LiAg3HfSe4 in P-43m
functional: SevenNet-l3i5+D3(BJ) (machine-learned potential)
longitudinal wave speed c_L in a polycrystal: 2.742 km/s
polycrystalline transverse sound velocity: 1.292 km/s
θ_D from elastic constants: 148.0 K

Sn6Si5Ge in Cm
functional: DFT-HSE06
longitudinal wave speed c_L in a polycrystal: 5.049 km/s
polycrystalline transverse sound velocity: 2.999 km/s
θ_D from elastic constants: 328.9 K

Pb2AlTaO6 in Fm-3m
functional: SevenNet-0+D3(BJ) (machine-learned potential)
longitudinal wave speed c_L in a polycrystal: 5.545 km/s
polycrystalline transverse sound velocity: 2.972 km/s
θ_D from elastic constants: 429.4 K

Sc2RuIr in P4/mmm
functional: DFT-r2SCAN
longitudinal wave speed c_L in a polycrystal: 5.300 km/s
polycrystalline transverse sound velocity: 2.843 km/s
θ_D from elastic constants: 371.5 K

HfTiRuPtSb2 in Cc
functional: DFT-PBEsol
longitudinal wave speed c_L in a polycrystal: 4.755 km/s
polycrystalline transverse sound velocity: 2.444 km/s
θ_D from elastic constants: 301.0 K

Zr4Ti2AgIn in Pm
functional: DFT-PBEsol
longitudinal wave speed c_L in a polycrystal: 5.079 km/s
polycrystalline transverse sound velocity: 2.762 km/s
θ_D from elastic constants: 340.0 K

V6RhSi in Pm-3
functional: PET-OMat-S (machine-learned potential)
longitudinal wave speed c_L in a polycrystal: 6.825 km/s
polycrystalline transverse sound velocity: 3.646 km/s
θ_D from elastic constants: 512.0 K

Sc6N3SO2 in C2/m
functional: DFT-PBEsol
longitudinal wave speed c_L in a polycrystal: 8.830 km/s
polycrystalline transverse sound velocity: 5.301 km/s
θ_D from elastic constants: 762.8 K

KCaCoH6 in F-43m
functional: PET-OMat-S+D3(BJ) (machine-learned potential)
longitudinal wave speed c_L in a polycrystal: 5.214 km/s
polycrystalline transverse sound velocity: 2.894 km/s
θ_D from elastic constants: 437.8 K

Mg2ZrPt3 in P4/mmm
functional: DFT-PBEsol
longitudinal wave speed c_L in a polycrystal: 4.029 km/s

GaAl2As3 in C222_1
functional: DFT-r2SCAN
longitudinal wave speed c_L in a polycrystal: 5.685 km/s
polycrystalline transverse sound velocity: 3.298 km/s
θ_D from elastic constants: 384.0 K

Hf2C in Fd-3m
functional: PET-OMAD-S (machine-learned potential)
longitudinal wave speed c_L in a polycrystal: 4.173 km/s
polycrystalline transverse sound velocity: 2.250 km/s
θ_D from elastic constants: 295.6 K

Eu2Ag2Al in Immm
functional: DFT-r2SCAN
longitudinal wave speed c_L in a polycrystal: 3.288 km/s
polycrystalline transverse sound velocity: 1.720 km/s
θ_D from elastic constants: 195.1 K

ordered In0.5Ga0.5P0.5Sb0.25As0.25 in P2
functional: DFT-PBEsol
longitudinal wave speed c_L in a polycrystal: 4.523 km/s
polycrystalline transverse sound velocity: 2.512 km/s
θ_D from elastic constants: 283.4 K

LaLuY2O6 in Pm
functional: GAM
longitudinal wave speed c_L in a polycrystal: 4.895 km/s
polycrystalline transverse sound velocity: 2.051 km/s
θ_D from elastic constants: 282.1 K

CsAlH4 (cesium alanate) in F-43m
functional: PET-OMAD-S (machine-learned potential)
longitudinal wave speed c_L in a polycrystal: 2.525 km/s
polycrystalline transverse sound velocity: 1.461 km/s
θ_D from elastic constants: 178.7 K